We ran r2SCAN with HSE06 band edges on substitutional C on the P site (C(P)) in B6P in No. 166 (under the most favorable growth conditions for the defect) and found that its E_form (EF at midgap) is 0.54 eV.

We ran r2SCAN with HSE06 band edges on a Sr-on-Ca antisite defect (Sr(Ca)) in CaO4Sr3 in No. 65 (under the most favorable growth conditions for the defect) (remark: Its formation energy is below zero at every Fermi level, so either the crystal takes up this defect in bulk, or a competing phase that would limit it isn't listed) and found that its E_form (EF at midgap) is -0.18 eV.

When substitutional Li on the Cd site (Li(Cd)) in Cd3MgS4 in No. 215 (under the most favorable growth conditions for the defect) is calculated with r2SCAN+rVV10 with HSE06 band edges, the E_form (EF at midgap) is 0.44 eV.

When a Tl-on-Ag antisite defect (Tl(Ag)) in AgTeTl in No. 62 (under the most favorable growth conditions for the defect) is calculated with r2SCAN+rVV10 with HSE06 band edges (remark: further charges may be stable), the E_form (EF at midgap) is 0.66 eV.

We ran r2SCAN with HSE06 band edges on B vacancy in Ra2B5O9I in Pnn2 (site 4c at 0.26 0.99 0.13, in the growth that favours it most) (remark: further charges may be stable) and found that its E_form (EF at midgap) is 5.16 eV.

We ran r2SCAN with HSE06 band edges on a N self-interstitial (N(i)) in AlN in No. 136 (under the most favorable growth conditions for the defect) and found that its E_form (EF at midgap) is 4.88 eV.

We ran r2SCAN with HSE06 band edges on substitutional Mg on the Si site (Mg(Si)) in sinoite (N2OSi2) (under the most favorable growth conditions for the defect) and found that its E_form (EF at midgap) is 3.15 eV.

We ran r2SCAN+rVV10 with HSE06 band edges on P on S's site in PtS2 in R-3m (in the growth that favours it most) and found that its E_form (EF at midgap) is 1.45 eV.

When substitutional K on the Ba site (K(Ba)) in Al4Ba6O15Sc2 in No. 13 (4g position, fractional coordinates 0.03, 0.25, 0.59, growth environment where the defect forms most readily) is calculated with r2SCAN with HSE06 band edges (remark: further charges may be stable), the E_form (EF at midgap) is -0.18 eV.

When substitutional Al on the Mg site (Al(Mg)) in BaC2MgO6 in No. 167 (under the most favorable growth conditions for the defect) is calculated with r2SCAN with HSE06 band edges (remark: further charges may be stable), the E_form (EF at midgap) is 0.60 eV.

We ran r2SCAN with HSE06 band edges on interstitial H (H(i)) in Li3NbO4 in No. 217 (under the most favorable growth conditions for the defect) (remark: further charges may be stable) and found that its E_form (EF at midgap) is 0.64 eV.

We ran r2SCAN with HSE06 band edges on substitutional Mg on the Cu site (Mg(Cu)) in AgCdCuSe4Si in No. 82 (under the most favorable growth conditions for the defect) and found that its E_form (EF at midgap) is 0.47 eV.

When interstitial N in rock-salt YN in Fm-3m (in the growth that favours it most) is calculated with r2SCAN with HSE06 band edges, the E_form (EF at midgap) is 3.44 eV.

When an O self-interstitial (O(i)) in Ruddlesden-Popper O4Sr2Ti (under the most favorable growth conditions for the defect) is calculated with r2SCAN with HSE06 band edges, the E_form (EF at midgap) is 1.90 eV.

We ran r2SCAN with HSE06 band edges on substitutional F on the O site (F(O)) in cristobalite-type AsBO4 (under the most favorable growth conditions for the defect) (remark: further charges may be stable) and found that its E_form (EF at midgap) is 1.32 eV.

We ran r2SCAN+rVV10 with HSE06 band edges on substitutional O on the Te site (O(Te)) in BaPdTe in No. 109 (under the most favorable growth conditions for the defect) and found that its E_form (EF at midgap) is 2.90 eV.

When substitutional N on the O site (N(O)) in wollastonite-type CaGeO3 (Wyckoff position 2i (0.26, 0.32, 0.27), at the chemical potential limit that most favours the defect) is calculated with r2SCAN with HSE06 band edges (remark: further charges may be stable), the E_form (EF at midgap) is 2.90 eV.

We ran r2SCAN with HSE06 band edges on N on O's site in β-K2CO3 in C2/c (site 8f at 0.17 0.4 0.69, in the growth that favours it most) and found that its E_form (EF at midgap) is 1.76 eV.

We ran r2SCAN with HSE06 band edges on substitutional N on the O site (N(O)) in BaO9TeW2 in No. 4 (Wyckoff position 2a at (0.21, 0.68, 0.06), chemical potentials most favourable to the defect) and found that its E_form (EF at midgap) is 3.42 eV.

We ran r2SCAN+rVV10 with HSE06 band edges on Mg on In's site in CuIn3P2Te2 in P-4m2 (site 1d at 0 0 0.5, in the growth that favours it most) and found that its E_form (EF at midgap) is 0.56 eV.

When Pb on Bi's site in SrBi2Nb2O9 in Cmc21 (in the growth that favours it most) is calculated with r2SCAN with HSE06 band edges (remark: further charges may be stable), the E_form (EF at midgap) is 0.46 eV.

We ran r2SCAN with HSE06 band edges on the As vacancy (V(As)) in chalcopyrite As2BeSn (under the most favorable growth conditions for the defect) and found that its E_form (EF at midgap) is 1.65 eV.

We ran r2SCAN with HSE06 band edges on F vacancy in K3(CO3)F in R-3c (in the growth that favours it most) and found that its E_form (EF at midgap) is 0.05 eV.

When substitutional Al on the Hf site (Al(Hf)) in AgHfKSeTe2 in No. 11 (under the most favorable growth conditions for the defect) is calculated with r2SCAN+rVV10 with HSE06 band edges, the E_form (EF at midgap) is 0.55 eV.